HSE06 hybrid DFT gives BaCoS$_{2}$O$_{8}$ (space group R$\bar{3}$, #148) a highest spin magnetic moment among all atomic sites of 2.768 μB. rev-vdW-DF2 predicts that Ta8SeS3 (space group I4mm) has an average volume per atom of 17.5 Å^3/atom. DFT (PBEsol) predicts that Zr2NiAsP (space group P63/mmc) has a formation energy per atom of -1.26 eV/atom. HSE06 hybrid DFT predicts that InGaZnO4 (space group R3m) (+0.5% biaxial strain in the (10-10) plane) has an average volume per atom of 11.8 Å^3/atom.